Computed values

## excess boron atom in a-Ta36Si14N50, mean of the supercells, without zero-point correction
DFT-r2SCAN results
remark: not checked against measurements; the glass itself settled at a site, which makes this unsure; the glass itself settled at a saddle, which makes this unsure; a most stable site has a host atom moved to another place, and a lower one may have been missed; for H in metallic glasses such barriers are mostly above the measured ones; a learned potential made the glass
diffusivity activation energy (Ea): 2.76 eV